Relaxed structures from a DFT study of these cases:
- interstitial O in CaSi2 (R-3m)
- interstitial O next to a vacancy of Ca in CaSi2 (R-3m)
- interstitial O next to a vacancy of Si in CaSi2 (R-3m)
- off-center O on Si's site in CaSi2 (R-3m)

They can include metastable forms and reference structures, such as a clean host or a free molecule. Learned potentials proposed many of the starting structures, and made any amorphous part.

A periodic cell (Ca64OSi128), relaxed in r2SCAN:
193
Lattice="7.7393 13.4049 0 7.7393 -13.4049 0 0 -8.9366 -20.207" pbc="T T T"
Si 7.739 -20.119 -19.79
Si 5.802 -16.757 -19.791
Si 9.676 -16.757 -19.791
Si 3.859 -13.399 -19.79
Si 7.739 -13.402 -19.791
Si 11.619 -13.399 -19.79
Si 1.933 -10.055 -19.795
Si 5.803 -10.053 -19.798
Si 9.676 -10.053 -19.798
Si 13.546 -10.055 -19.795
Si 3.87 -6.704 -19.798
Si 7.739 -6.702 -19.805
Si 11.609 -6.704 -19.798
Si 5.806 -3.35 -19.798
Si 9.672 -3.35 -19.798
Si 7.739 0.003 -19.795
Ca 7.739 -15.639 -17.78
Ca 5.803 -12.288 -17.779
Ca 9.675 -12.288 -17.779
Ca 3.868 -8.937 -17.782
Ca 7.739 -8.937 -17.784
Ca 11.61 -8.937 -17.782
Ca 1.934 -5.587 -17.779
Ca 5.804 -5.585 -17.784
Ca 9.675 -5.585 -17.784
Ca 13.544 -5.587 -17.779
Ca 3.87 -2.233 -17.779
Ca 7.739 -2.233 -17.782
Ca 11.608 -2.233 -17.779
Ca 5.807 1.119 -17.776
Ca 9.671 1.119 -17.776
Ca 7.739 4.465 -17.776
Si 7.739 -17.873 -15.635
Si 5.805 -14.522 -15.635
Si 9.674 -14.522 -15.635
Si 3.87 -11.171 -15.635
Si 7.739 -11.172 -15.636
Si 11.609 -11.171 -15.635
Si 1.934 -7.819 -15.635
Si 5.804 -7.82 -15.639
Si 9.675 -7.82 -15.639
Si 13.544 -7.819 -15.635
Si 3.869 -4.468 -15.636
Si 7.739 -4.468 -15.639
Si 11.61 -4.468 -15.636
Si 5.804 -1.117 -15.635
Si 9.675 -1.117 -15.635
Si 7.739 2.234 -15.632
Si 7.739 -15.639 -14.682
Si 5.805 -12.289 -14.682
Si 9.674 -12.289 -14.682
Si 3.868 -8.937 -14.685
Si 7.739 -8.937 -14.687
Si 11.61 -8.937 -14.685
Si 1.934 -5.585 -14.682
Si 5.804 -5.585 -14.687
Si 9.675 -5.585 -14.687
Si 13.545 -5.585 -14.682
Si 3.869 -2.234 -14.682
Si 7.739 -2.233 -14.685
Si 11.61 -2.234 -14.682
Si 5.805 1.117 -14.681
Si 9.674 1.117 -14.681
Si 7.739 4.468 -14.681
Ca 7.739 -17.873 -12.534
Ca 5.805 -14.522 -12.534
Ca 9.674 -14.522 -12.534
Ca 3.866 -11.173 -12.538
Ca 7.739 -11.169 -12.535
Ca 11.613 -11.173 -12.538
Ca 1.931 -7.822 -12.538
Ca 5.801 -7.822 -12.548
Ca 9.678 -7.822 -12.548
Ca 13.548 -7.822 -12.538
Ca 3.871 -4.469 -12.535
Ca 7.739 -4.464 -12.548
Ca 11.607 -4.469 -12.535
Ca 5.805 -1.112 -12.538
Ca 9.674 -1.112 -12.538
Ca 7.739 2.234 -12.529
Si 7.739 -6.702 -10.556
Si 7.739 -13.405 -10.509
Si 5.795 -10.061 -10.537
Si 9.683 -10.061 -10.537
Si 3.859 -6.707 -10.537
Si 11.62 -6.707 -10.537
Si 1.935 -3.351 -10.509
Si 13.544 -3.351 -10.509
Si 5.803 -3.34 -10.537
Si 9.676 -3.34 -10.537
Si 3.87 0 -10.51
Si 7.739 -0.002 -10.51
Si 11.609 0 -10.51
Si 5.803 3.352 -10.51
Si 9.675 3.352 -10.51
Si 7.739 6.702 -10.51
Si 7.739 -15.639 -9.694
Si 5.804 -12.285 -9.7
Si 9.675 -12.285 -9.7
Si 3.875 -8.933 -9.7
Si 7.739 -8.947 -9.748
Si 11.603 -8.933 -9.7
Si 1.937 -5.587 -9.7
Si 5.796 -5.58 -9.748
Si 9.683 -5.58 -9.748
Si 13.542 -5.587 -9.7
Si 3.872 -2.235 -9.7
Si 7.739 -2.241 -9.7
Si 11.606 -2.235 -9.7
Si 5.804 1.117 -9.695
Si 9.675 1.117 -9.695
Si 7.739 4.469 -9.695
Ca 7.739 -11.165 -7.68
Ca 5.868 -7.783 -7.676
Ca 9.611 -7.783 -7.676
Ca 3.875 -4.471 -7.68
Ca 7.739 -4.542 -7.676
Ca 11.604 -4.471 -7.68
Ca 1.937 -1.116 -7.676
Ca 5.811 -1.127 -7.674
Ca 9.668 -1.127 -7.674
Ca 13.542 -1.116 -7.676
Ca 3.864 2.244 -7.674
Ca 7.739 2.234 -7.672
Ca 11.614 2.244 -7.674
Ca 5.793 5.585 -7.674
Ca 9.685 5.585 -7.674
Ca 7.739 8.934 -7.676
O 7.739 -6.702 -6.965
Si 7.739 -13.404 -5.527
Si 5.815 -10.049 -5.515
Si 9.663 -10.049 -5.515
Si 3.879 -6.695 -5.515
Si 11.6 -6.695 -5.515
Si 1.936 -3.352 -5.527
Si 5.803 -3.363 -5.515
Si 9.676 -3.363 -5.515
Si 13.543 -3.352 -5.527
Si 3.87 0 -5.528
Si 7.739 -0.002 -5.524
Si 11.608 0 -5.528
Si 5.803 3.352 -5.524
Si 9.676 3.352 -5.524
Si 7.739 6.702 -5.528
Si 7.739 -6.702 -5.301
Si 7.739 -11.176 -4.561
Si 3.865 -4.466 -4.561
Si 11.613 -4.466 -4.561
Si 1.935 -1.117 -4.575
Si 5.803 -1.12 -4.572
Si 9.676 -1.12 -4.572
Si 13.544 -1.117 -4.575
Si 3.867 2.234 -4.572
Si 7.739 2.234 -4.572
Si 11.612 2.234 -4.572
Si 5.803 5.588 -4.572
Si 9.676 5.588 -4.572
Si 7.739 8.937 -4.575
Si 5.774 -7.837 -4.508
Si 9.705 -7.837 -4.508
Si 7.739 -4.433 -4.508
Ca 7.739 -13.408 -2.423
Ca 5.803 -10.062 -2.407
Ca 9.676 -10.062 -2.407
Ca 3.862 -6.699 -2.407
Ca 11.617 -6.699 -2.407
Ca 1.932 -3.35 -2.423
Ca 5.798 -3.346 -2.407
Ca 9.681 -3.346 -2.407
Ca 13.546 -3.35 -2.423
Ca 3.868 -0.001 -2.426
Ca 7.739 -0.002 -2.424
Ca 11.611 -0.001 -2.426
Ca 5.803 3.352 -2.424
Ca 9.675 3.352 -2.424
Ca 7.739 6.705 -2.426
Ca 7.739 -6.702 -2.301
Si 7.739 -8.949 -0.378
Si 5.793 -5.579 -0.378
Si 9.685 -5.579 -0.378
Si 3.866 -2.231 -0.399
Si 7.739 -2.232 -0.396
Si 11.613 -2.231 -0.399
Si 1.936 1.112 -0.399
Si 5.803 1.116 -0.406
Si 9.675 1.116 -0.406
Si 13.543 1.112 -0.399
Si 3.872 4.467 -0.396
Si 7.739 4.47 -0.406
Si 11.607 4.467 -0.396
Si 5.809 7.821 -0.399
Si 9.669 7.821 -0.399
Si 7.739 11.171 -0.402

A periodic cell (Ca63OSi128), relaxed in r2SCAN:
192
Lattice="7.7393 13.4049 0 7.7393 -13.4049 0 0 -8.9366 -20.207" pbc="T T T"
Si 7.735 -20.085 -19.774
Si 5.801 -16.758 -19.775
Si 3.887 -13.419 -19.774
Si 1.938 -10.052 -19.822
Si 5.808 -10.058 -19.799
Si 9.673 -10.057 -19.79
Si 13.529 -10.059 -19.813
Si 3.867 -6.697 -19.799
Si 7.737 -6.704 -19.802
Si 11.607 -6.707 -19.8
Si 5.802 -3.35 -19.79
Si 9.669 -3.351 -19.8
Si 7.727 -0.01 -19.813
Si 9.66 -16.779 -19.703
Si 7.712 -13.406 -19.703
Si 11.603 -13.408 -19.662
Ca 5.795 -12.289 -17.757
Ca 3.868 -8.938 -17.782
Ca 7.737 -8.936 -17.772
Ca 11.609 -8.937 -17.772
Ca 1.929 -5.593 -17.757
Ca 5.804 -5.588 -17.772
Ca 9.673 -5.586 -17.774
Ca 13.541 -5.586 -17.77
Ca 7.739 -2.234 -17.772
Ca 11.607 -2.236 -17.77
Ca 5.81 1.12 -17.76
Ca 9.671 1.114 -17.789
Ca 7.735 4.467 -17.789
Ca 7.702 -15.661 -17.726
Ca 9.664 -12.257 -17.726
Ca 3.892 -2.258 -17.726
Si 7.734 -17.879 -15.609
Si 5.797 -14.524 -15.609
Si 9.671 -14.524 -15.61
Si 3.865 -11.169 -15.627
Si 7.734 -11.165 -15.611
Si 11.609 -11.165 -15.612
Si 1.934 -7.824 -15.627
Si 5.803 -7.82 -15.627
Si 9.673 -7.82 -15.626
Si 13.542 -7.822 -15.626
Si 3.872 -4.475 -15.611
Si 7.738 -4.469 -15.626
Si 11.606 -4.47 -15.624
Si 5.81 -1.12 -15.612
Si 9.671 -1.117 -15.626
Si 7.74 2.235 -15.627
Si 7.736 -15.641 -14.654
Si 5.799 -12.286 -14.666
Si 9.672 -12.287 -14.657
Si 3.869 -8.937 -14.675
Si 7.737 -8.932 -14.668
Si 11.608 -8.932 -14.667
Si 1.934 -5.591 -14.666
Si 5.808 -5.59 -14.668
Si 9.672 -5.587 -14.672
Si 13.538 -5.59 -14.668
Si 3.869 -2.236 -14.657
Si 7.743 -2.237 -14.667
Si 11.602 -2.237 -14.668
Si 5.807 1.118 -14.668
Si 9.672 1.117 -14.677
Si 7.738 4.467 -14.677
Ca 7.738 -17.878 -12.524
Ca 5.8 -14.521 -12.524
Ca 9.674 -14.522 -12.52
Ca 3.868 -11.168 -12.531
Ca 7.737 -11.168 -12.524
Ca 11.611 -11.168 -12.524
Ca 1.936 -7.823 -12.531
Ca 5.805 -7.819 -12.531
Ca 9.674 -7.818 -12.529
Ca 13.544 -7.821 -12.53
Ca 3.871 -4.472 -12.524
Ca 7.741 -4.47 -12.529
Ca 11.607 -4.469 -12.529
Ca 5.808 -1.117 -12.524
Ca 9.673 -1.116 -12.53
Ca 7.742 2.236 -12.528
Si 7.739 -13.404 -10.516
Si 5.803 -10.052 -10.517
Si 9.674 -10.053 -10.514
Si 3.871 -6.705 -10.517
Si 7.739 -6.703 -10.517
Si 11.612 -6.703 -10.517
Si 1.936 -3.352 -10.516
Si 5.805 -3.351 -10.514
Si 9.675 -3.349 -10.517
Si 13.547 -3.35 -10.517
Si 3.873 0.002 -10.515
Si 7.742 0.001 -10.512
Si 11.607 0.006 -10.518
Si 5.806 3.353 -10.512
Si 9.679 3.354 -10.512
Si 7.743 6.698 -10.518
Si 7.742 -15.637 -9.706
Si 5.803 -12.285 -9.708
Si 9.675 -12.289 -9.707
Si 3.875 -8.933 -9.693
Si 7.738 -8.936 -9.706
Si 11.608 -8.936 -9.701
Si 1.937 -5.588 -9.708
Si 5.804 -5.587 -9.706
Si 9.675 -5.585 -9.713
Si 13.55 -5.586 -9.713
Si 3.869 -2.233 -9.707
Si 7.74 -2.236 -9.701
Si 11.611 -2.228 -9.713
Si 5.808 1.119 -9.701
Si 9.675 1.121 -9.699
Si 7.743 4.467 -9.699
Ca 7.738 -11.176 -7.689
Ca 5.824 -7.808 -7.659
Ca 9.659 -7.812 -7.683
Ca 3.864 -4.466 -7.689
Ca 7.739 -4.485 -7.683
Ca 11.621 -4.461 -7.714
Ca 1.938 -1.116 -7.678
Ca 5.801 -1.115 -7.684
Ca 9.678 -1.113 -7.688
Ca 13.549 -1.109 -7.69
Ca 3.87 2.23 -7.684
Ca 7.741 2.235 -7.673
Ca 11.613 2.237 -7.675
Ca 5.81 5.587 -7.688
Ca 9.679 5.588 -7.675
Ca 7.749 8.937 -7.69
Si 9.677 -10.063 -5.577
Si 11.616 -6.703 -5.591
Si 5.798 -3.344 -5.577
Si 9.677 -3.345 -5.591
Si 13.569 -3.336 -5.578
Si 7.741 -13.4 -5.536
Si 5.803 -10.047 -5.548
Si 3.874 -6.706 -5.548
Si 7.743 -6.7 -5.47
Si 1.94 -3.352 -5.536
Si 3.875 0.003 -5.533
Si 7.738 0.002 -5.538
Si 11.612 0.009 -5.542
Si 5.805 3.349 -5.538
Si 9.678 3.353 -5.525
Si 7.749 6.701 -5.542
Si 11.638 -4.451 -4.661
Si 7.743 -11.161 -4.602
Si 5.805 -7.819 -4.579
Si 9.688 -7.84 -4.626
Si 3.88 -4.47 -4.602
Si 7.728 -4.446 -4.626
Si 1.937 -1.116 -4.586
Si 5.803 -1.129 -4.591
Si 9.681 -1.119 -4.609
Si 13.545 -1.116 -4.596
Si 3.859 2.239 -4.591
Si 7.738 2.233 -4.578
Si 11.622 2.236 -4.581
Si 5.806 5.592 -4.609
Si 9.683 5.596 -4.581
Si 7.741 8.938 -4.596
Ca 9.637 -9.971 -2.459
Ca 11.512 -6.693 -2.53
Ca 5.857 -3.425 -2.459
Ca 9.634 -3.439 -2.53
Ca 13.527 -3.361 -2.463
Ca 7.739 -13.393 -2.444
Ca 5.845 -9.982 -2.442
Ca 3.952 -6.704 -2.442
Ca 1.945 -3.357 -2.444
Ca 3.867 -0.002 -2.438
Ca 7.74 -0.027 -2.439
Ca 11.609 -0.018 -2.436
Ca 5.781 3.365 -2.439
Ca 9.683 3.356 -2.437
Ca 7.724 6.712 -2.436
O 9.768 -5.531 -1.889
Si 7.743 -8.894 -0.42
Si 5.843 -5.604 -0.42
Si 3.882 -2.254 -0.414
Si 7.746 -2.261 -0.392
Si 11.589 -2.279 -0.401
Si 1.924 1.138 -0.414
Si 5.802 1.116 -0.411
Si 9.671 1.111 -0.416
Si 13.551 1.127 -0.409
Si 3.85 4.488 -0.392
Si 7.733 4.469 -0.416
Si 11.611 4.47 -0.401
Si 5.755 7.825 -0.401
Si 9.686 7.82 -0.409
Si 7.733 11.167 -0.421
Si 9.64 -5.605 -0.27

A periodic cell (Ca63OSi128), relaxed in r2SCAN:
192
Lattice="7.7393 13.4049 0 7.7393 -13.4049 0 0 -8.9366 -20.207" pbc="T T T"
Si 7.739 -20.075 -19.78
Si 5.808 -16.754 -19.769
Si 9.67 -16.754 -19.769
Si 1.935 -10.045 -19.804
Si 5.791 -10.041 -19.762
Si 9.688 -10.041 -19.762
Si 13.544 -10.045 -19.804
Si 3.867 -6.7 -19.797
Si 7.739 -6.701 -19.797
Si 11.612 -6.7 -19.797
Si 5.804 -3.35 -19.796
Si 9.674 -3.35 -19.796
Si 7.739 -0.006 -19.813
Si 3.878 -13.409 -19.745
Si 7.739 -13.402 -19.744
Si 11.6 -13.409 -19.745
Ca 7.739 -15.636 -17.761
Ca 5.806 -12.288 -17.758
Ca 9.673 -12.288 -17.758
Ca 3.861 -8.931 -17.767
Ca 7.739 -8.939 -17.769
Ca 11.617 -8.931 -17.767
Ca 1.932 -5.579 -17.77
Ca 5.803 -5.583 -17.772
Ca 9.676 -5.583 -17.772
Ca 13.546 -5.579 -17.77
Ca 3.862 -2.232 -17.77
Ca 7.739 -2.232 -17.775
Ca 11.617 -2.232 -17.77
Ca 5.809 1.122 -17.779
Ca 9.67 1.122 -17.779
Ca 7.739 4.479 -17.784
Si 7.739 -17.87 -15.62
Si 5.804 -14.521 -15.617
Si 9.675 -14.521 -15.617
Si 3.868 -11.168 -15.623
Si 7.739 -11.167 -15.618
Si 11.61 -11.168 -15.623
Si 1.935 -7.816 -15.626
Si 5.805 -7.817 -15.624
Si 9.674 -7.817 -15.624
Si 13.544 -7.816 -15.626
Si 3.871 -4.467 -15.623
Si 7.739 -4.467 -15.625
Si 11.607 -4.467 -15.623
Si 5.806 -1.117 -15.627
Si 9.673 -1.117 -15.627
Si 7.739 2.237 -15.63
Si 7.739 -15.637 -14.665
Si 5.803 -12.285 -14.668
Si 9.675 -12.285 -14.668
Si 3.869 -8.934 -14.672
Si 7.739 -8.933 -14.67
Si 11.609 -8.934 -14.672
Si 1.935 -5.584 -14.672
Si 5.805 -5.584 -14.671
Si 9.674 -5.584 -14.671
Si 13.543 -5.584 -14.672
Si 3.872 -2.233 -14.671
Si 7.739 -2.234 -14.673
Si 11.607 -2.233 -14.671
Si 5.806 1.118 -14.676
Si 9.672 1.118 -14.676
Si 7.739 4.47 -14.679
Ca 7.739 -17.876 -12.528
Ca 5.802 -14.522 -12.525
Ca 9.676 -14.522 -12.525
Ca 3.867 -11.17 -12.53
Ca 7.739 -11.17 -12.526
Ca 11.612 -11.17 -12.53
Ca 1.933 -7.822 -12.534
Ca 5.804 -7.82 -12.531
Ca 9.675 -7.82 -12.531
Ca 13.546 -7.822 -12.534
Ca 3.87 -4.469 -12.53
Ca 7.739 -4.469 -12.532
Ca 11.609 -4.469 -12.53
Ca 5.806 -1.117 -12.532
Ca 9.673 -1.117 -12.532
Ca 7.739 2.235 -12.534
Si 7.739 -13.408 -10.509
Si 5.801 -10.057 -10.516
Si 9.677 -10.057 -10.516
Si 3.862 -6.709 -10.521
Si 7.739 -6.706 -10.521
Si 11.617 -6.709 -10.521
Si 1.932 -3.354 -10.516
Si 5.803 -3.352 -10.52
Si 9.676 -3.352 -10.52
Si 13.547 -3.354 -10.516
Si 3.872 0.001 -10.517
Si 7.739 0.004 -10.518
Si 11.607 0.001 -10.517
Si 5.806 3.351 -10.516
Si 9.673 3.351 -10.516
Si 7.739 6.697 -10.52
Si 7.739 -15.642 -9.697
Si 5.802 -12.29 -9.701
Si 9.676 -12.29 -9.701
Si 3.868 -8.94 -9.7
Si 7.739 -8.942 -9.712
Si 11.611 -8.94 -9.7
Si 1.929 -5.589 -9.707
Si 5.797 -5.592 -9.722
Si 9.682 -5.592 -9.722
Si 13.549 -5.589 -9.707
Si 3.867 -2.234 -9.71
Si 7.739 -2.232 -9.714
Si 11.612 -2.234 -9.71
Si 5.805 1.119 -9.701
Si 9.673 1.119 -9.701
Si 7.739 4.465 -9.7
Ca 7.739 -11.177 -7.686
Ca 5.812 -7.822 -7.684
Ca 9.666 -7.822 -7.684
Ca 3.859 -4.472 -7.698
Ca 7.739 -4.487 -7.748
Ca 11.619 -4.472 -7.698
Ca 1.936 -1.12 -7.677
Ca 5.802 -1.118 -7.69
Ca 9.677 -1.118 -7.69
Ca 13.542 -1.12 -7.677
Ca 3.87 2.229 -7.675
Ca 7.739 2.233 -7.672
Ca 11.608 2.229 -7.675
Ca 5.807 5.584 -7.677
Ca 9.671 5.584 -7.677
Ca 7.739 8.931 -7.675
Si 5.799 -10.057 -5.553
Si 9.68 -10.057 -5.553
Si 7.739 -6.763 -5.554
Si 3.868 -6.712 -5.562
Si 11.61 -6.712 -5.562
Si 5.776 -3.348 -5.61
Si 9.703 -3.348 -5.61
Si 7.739 -13.408 -5.533
Si 1.935 -3.358 -5.533
Si 13.543 -3.358 -5.533
Si 3.877 -0.006 -5.53
Si 7.739 -0.003 -5.538
Si 11.601 -0.006 -5.53
Si 5.803 3.349 -5.525
Si 9.675 3.349 -5.525
Si 7.739 6.695 -5.526
Si 7.739 -4.508 -4.76
Si 7.739 -11.166 -4.599
Si 5.799 -7.822 -4.596
Si 9.679 -7.822 -4.596
Si 3.879 -4.482 -4.606
Si 11.6 -4.482 -4.606
Si 1.937 -1.122 -4.583
Si 5.812 -1.139 -4.592
Si 9.666 -1.139 -4.592
Si 13.541 -1.122 -4.583
Si 3.861 2.229 -4.582
Si 7.739 2.229 -4.575
Si 11.617 2.229 -4.582
Si 5.795 5.59 -4.581
Si 9.684 5.59 -4.581
Si 7.739 8.934 -4.581
O 7.739 -4.343 -3.141
Ca 7.739 -13.395 -2.441
Ca 5.84 -9.982 -2.449
Ca 9.639 -9.982 -2.449
Ca 3.966 -6.701 -2.443
Ca 11.513 -6.701 -2.443
Ca 1.955 -3.359 -2.438
Ca 5.888 -3.431 -2.432
Ca 9.591 -3.431 -2.432
Ca 13.523 -3.359 -2.438
Ca 3.872 -0.011 -2.431
Ca 7.739 -0.022 -2.429
Ca 11.606 -0.011 -2.431
Ca 5.791 3.357 -2.434
Ca 9.687 3.357 -2.434
Ca 7.739 6.707 -2.43
Si 7.739 -8.889 -0.438
Si 5.825 -5.594 -0.386
Si 9.653 -5.594 -0.386
Si 3.876 -2.246 -0.393
Si 11.603 -2.246 -0.393
Si 1.924 1.137 -0.412
Si 5.803 1.118 -0.406
Si 9.676 1.118 -0.406
Si 13.554 1.137 -0.412
Si 3.861 4.475 -0.398
Si 7.739 4.469 -0.414
Si 11.617 4.475 -0.398
Si 5.782 7.821 -0.408
Si 9.697 7.821 -0.408
Si 7.739 11.171 -0.416
Si 7.739 -2.218 -0.337

A periodic cell (Ca64OSi127), relaxed in r2SCAN:
192
Lattice="7.7393 13.4049 0 7.7393 -13.4049 0 0 -8.9366 -20.207" pbc="T T T"
Si 5.969 -16.867 -20.014
Si 9.509 -16.867 -20.014
Si 3.869 -13.393 -19.793
Si 7.739 -13.417 -19.816
Si 11.61 -13.393 -19.793
Si 1.942 -10.058 -19.806
Si 5.801 -10.058 -19.801
Si 9.677 -10.058 -19.801
Si 13.536 -10.058 -19.806
Si 3.835 -6.71 -19.842
Si 7.739 -6.71 -19.8
Si 11.644 -6.71 -19.842
Si 5.823 -3.367 -19.795
Si 9.655 -3.367 -19.795
Si 7.739 -0.006 -19.788
O 7.739 -19.824 -18.59
Ca 3.805 -2.274 -17.869
Ca 11.674 -2.274 -17.869
Ca 7.739 4.725 -17.906
Ca 7.739 -15.656 -17.84
Ca 5.807 -12.295 -17.786
Ca 9.672 -12.295 -17.786
Ca 3.858 -8.929 -17.788
Ca 7.739 -8.938 -17.78
Ca 11.62 -8.929 -17.788
Ca 5.784 -5.593 -17.794
Ca 9.695 -5.593 -17.794
Ca 1.897 -5.542 -17.799
Ca 13.582 -5.542 -17.799
Ca 7.739 -2.233 -17.782
Ca 5.814 1.141 -17.787
Ca 9.665 1.141 -17.787
Si 5.796 -1.112 -15.657
Si 9.682 -1.112 -15.657
Si 7.739 2.267 -15.665
Si 7.739 -17.827 -15.605
Si 5.807 -14.524 -15.645
Si 9.672 -14.524 -15.645
Si 3.869 -11.164 -15.637
Si 7.739 -11.169 -15.636
Si 11.61 -11.164 -15.637
Si 1.948 -7.803 -15.638
Si 5.803 -7.817 -15.635
Si 9.676 -7.817 -15.635
Si 13.531 -7.803 -15.638
Si 3.869 -4.456 -15.637
Si 7.739 -4.468 -15.643
Si 11.609 -4.456 -15.637
Si 7.739 -15.609 -14.665
Si 5.801 -12.287 -14.69
Si 9.678 -12.287 -14.69
Si 3.87 -8.932 -14.681
Si 7.739 -8.934 -14.684
Si 11.609 -8.932 -14.681
Si 1.934 -5.57 -14.679
Si 5.804 -5.58 -14.688
Si 9.675 -5.58 -14.688
Si 13.544 -5.57 -14.679
Si 3.871 -2.224 -14.697
Si 7.739 -2.226 -14.7
Si 11.608 -2.224 -14.697
Si 5.813 1.126 -14.699
Si 9.666 1.126 -14.699
Si 7.739 4.491 -14.71
Ca 7.739 2.247 -12.556
Ca 7.739 -17.864 -12.531
Ca 5.801 -14.517 -12.538
Ca 9.677 -14.517 -12.538
Ca 3.868 -11.17 -12.539
Ca 7.739 -11.173 -12.538
Ca 11.611 -11.17 -12.539
Ca 1.931 -7.812 -12.543
Ca 5.804 -7.817 -12.537
Ca 9.675 -7.817 -12.537
Ca 13.547 -7.812 -12.543
Ca 3.87 -4.463 -12.542
Ca 7.739 -4.466 -12.543
Ca 11.609 -4.463 -12.542
Ca 5.805 -1.113 -12.549
Ca 9.673 -1.113 -12.549
Si 7.739 -13.405 -10.506
Si 5.805 -10.054 -10.51
Si 9.674 -10.054 -10.51
Si 3.871 -6.703 -10.509
Si 7.739 -6.704 -10.511
Si 11.608 -6.703 -10.509
Si 1.937 -3.351 -10.506
Si 5.806 -3.352 -10.512
Si 9.672 -3.352 -10.512
Si 13.541 -3.351 -10.506
Si 3.872 -0.001 -10.509
Si 7.739 0.002 -10.514
Si 11.606 -0.001 -10.509
Si 5.805 3.352 -10.511
Si 9.673 3.352 -10.511
Si 7.739 6.703 -10.506
Si 7.739 -15.64 -9.692
Si 5.803 -12.288 -9.691
Si 9.676 -12.288 -9.691
Si 3.871 -8.937 -9.691
Si 7.739 -8.938 -9.69
Si 11.608 -8.937 -9.691
Si 1.937 -5.587 -9.691
Si 5.806 -5.587 -9.691
Si 9.672 -5.587 -9.691
Si 13.542 -5.587 -9.691
Si 3.873 -2.236 -9.69
Si 7.739 -2.235 -9.692
Si 11.605 -2.236 -9.69
Si 5.806 1.118 -9.69
Si 9.673 1.118 -9.69
Si 7.739 4.469 -9.689
Ca 7.739 -11.171 -7.657
Ca 3.877 -4.479 -7.661
Ca 7.739 -4.478 -7.651
Ca 11.602 -4.479 -7.661
Ca 1.937 -1.121 -7.67
Ca 5.807 -1.123 -7.661
Ca 9.672 -1.123 -7.661
Ca 13.542 -1.121 -7.67
Ca 3.869 2.233 -7.656
Ca 7.739 2.234 -7.658
Ca 11.61 2.233 -7.656
Ca 5.8 5.581 -7.658
Ca 9.679 5.581 -7.658
Ca 7.739 8.928 -7.67
Ca 5.809 -7.826 -7.649
Ca 9.67 -7.826 -7.649
Si 7.739 -13.408 -5.522
Si 5.807 -10.064 -5.502
Si 9.672 -10.064 -5.502
Si 3.88 -6.717 -5.502
Si 7.739 -6.714 -5.497
Si 11.598 -6.717 -5.502
Si 1.939 -3.369 -5.528
Si 5.811 -3.368 -5.505
Si 9.668 -3.368 -5.505
Si 13.539 -3.369 -5.528
Si 3.875 -0.004 -5.517
Si 7.739 -0.006 -5.513
Si 11.604 -0.004 -5.517
Si 5.802 3.345 -5.509
Si 9.676 3.345 -5.509
Si 7.739 6.693 -5.517
Si 3.872 -4.482 -4.56
Si 11.607 -4.482 -4.56
Si 1.94 -1.136 -4.584
Si 5.808 -1.132 -4.564
Si 9.671 -1.132 -4.564
Si 13.539 -1.136 -4.584
Si 3.866 2.232 -4.551
Si 7.739 2.231 -4.557
Si 11.613 2.232 -4.551
Si 5.802 5.58 -4.559
Si 9.677 5.58 -4.559
Si 7.739 8.928 -4.574
Si 7.739 -11.17 -4.55
Si 5.82 -7.838 -4.542
Si 9.658 -7.838 -4.542
Si 7.739 -4.493 -4.536
Ca 7.739 -13.456 -2.462
Ca 3.905 -6.73 -2.392
Ca 11.573 -6.73 -2.392
Ca 1.939 -3.366 -2.425
Ca 5.804 -3.393 -2.39
Ca 9.675 -3.393 -2.39
Ca 13.54 -3.366 -2.425
Ca 3.876 -0.018 -2.428
Ca 7.739 -0.006 -2.417
Ca 11.602 -0.018 -2.428
Ca 5.784 3.359 -2.397
Ca 9.695 3.359 -2.397
Ca 7.739 6.694 -2.42
Ca 5.811 -10.041 -2.332
Ca 9.667 -10.041 -2.332
Ca 7.739 -6.747 -2.301
Si 1.937 1.054 -0.492
Si 13.541 1.054 -0.492
Si 3.865 -2.244 -0.396
Si 7.739 -2.239 -0.403
Si 11.613 -2.244 -0.396
Si 5.8 1.116 -0.405
Si 9.679 1.116 -0.405
Si 3.862 4.501 -0.354
Si 7.739 4.461 -0.398
Si 11.617 4.501 -0.354
Si 5.802 7.812 -0.391
Si 9.677 7.812 -0.391
Si 7.739 11.159 -0.404
Si 5.779 -5.627 -0.344
Si 9.7 -5.627 -0.344
Si 7.739 -10.996 -0.076
